DFT results

formula  case  functional  remark  Arrhenius activation energy of molecular desorption (250 °C) [eV]  log10 of the rate constant of molecular desorption in s⁻¹ (150 °C)  log10 of the rate constant of molecular desorption in s⁻¹ (250 °C)  log10 of the rate constant of molecular desorption in s⁻¹ (350 °C)  log10 of the rate constant of molecular desorption in s⁻¹ (450 °C)
OH-terminated amorphous SiO₂ (4.1 OH nm⁻²)  Mo(C6H6)2 adsorbed, 1.45 nm² cell  transition-state theory on optB88-vdW//r²SCAN+rVV10  not checked against measurements; a structure isn't fully relaxed; one patch of a glass that a learned potential made; the slab has a lower form  1.07  4.0  6.5  8.1  9.3